* ZnGaAsS in R3m, Co on Zn's site: r²SCAN with HSE06 band edges (remark: further charges may be stable) E_ZPL (hole capture, initial charge -1) 1.18 eV, d_FC (hole capture, initial charge state -1) 0.19 eV, average phonon energy ⟨ħω⟩ for hole trapping at a defect of charge -1 21 meV, lower bound on the Huang–Rhys factor S for hole capture in charge state -1 8.8, crossing-point barrier for nonradiative multiphonon hole capture by the center in charge state -1 1.30 eV, free-to-bound emission peak (radiative hole capture, initial q = -1) 0.99 eV
* anti-CdI2-type tantalum hemicarbide, Si at infinite dilution: r²SCAN (remark: it replaces C) enthalpy of solution at saturation 3.30 eV, misfit volume ΔV 10.5 Å³ per solute atom, vacancy–solute binding energy at the most strongly binding neighbor site 0.18 eV
* Sr0.125Ca0.875V3O7 in Pnma, no. 62, random solid solution: HSE06 calculated energy gap 3.86 eV
* HfSiO4 (hafnium silicate), Al_{i} diffusion, zircon-type, +1 charge state: r²SCAN (remark: this method missed its lab check) 3D migration barrier 1.76 eV
* zinc-blende SiGe in F-43m, As on Si's site next to a vacancy of Ge, an ordered alloy: HSE06 (remark: As_Si–v_Ge(-1) can rearrange into a lower defect; v_Ge(-1) can rearrange into a lower defect) association energy for Fermi energy at mid-gap (energy released on pairing) 1.45 eV
* rhombohedral ScEr3K4O8 in R-3m, no. 166, point defect Cr_{Sc}, growth conditions most conducive to defect formation: r²SCAN with HSE06 band edges defect formation energy at the valence band maximum (q = +3) -2.77 eV, defect formation energy at the valence band maximum (q = +2) -2.16 eV, defect formation energy at the valence band maximum (q = +1) -1.10 eV, defect formation energy at the valence band maximum (q = 0) 0.63 eV, defect formation energy at the valence band maximum (q = -1) 5.09 eV, defect formation energy at the valence band maximum (q = -2) 10.58 eV
* 2H-aluminum nitride, point defect Mn_{Al}: PBE0 (+2/+1) charge transition level above the VBM 1.08 eV, (+1/0) charge transition level above the VBM 1.69 eV, (0/−1) charge transition level above the VBM 2.67 eV; vs observed: AlN (P63mc): defect level above the valence band = 2.6 eV (for Mn, deep acceptor, photoionization absorption bands)
* monoclinic TiAs2O7 (titanium pyroarsenate) in C2/c, no. 15, point defect Ti_{i}: r²SCAN with HSE06 band edges (remark: further charges may be stable) (+4/+3) charge transition level above the VBM 2.37 eV, (+4/+3) charge transition level below the CBM 2.22 eV, (+3/+2) charge transition level above the VBM 3.40 eV, (+3/+2) charge transition level below the CBM 1.18 eV
* Cd5SeS4 in R3m, self-trapped hole: r²SCAN+rVV10 (remark: no self-trapped carrier was found) self-trapping energy 0.00 eV
* tetragonal RhMnSrGe2 (001) in I-4m2, no. 119, terminated by a half-occupied layer of Sr, with Ge beneath: r²SCAN surface energy γ̄ (mean of top and bottom surfaces) 1.10 J/m2, mean surface stress (f_xx + f_yy)/2 (tension positive) 0.8 N/m
* orthorhombic Sc2TeS2 in Immm, no. 71, point defect F_{S}: r²SCAN+rVV10 with HSE06 band edges (remark: further charges may be stable) (+1/0) charge transition level above the VBM 1.50 eV, (+1/0) charge transition level below the CBM 0.03 eV
* cubic Al18W2Mg3 (110) in Fd-3m, no. 227, terminated by 3 Al, with 2 Al beneath: r²SCAN vacuum work function 4.17 eV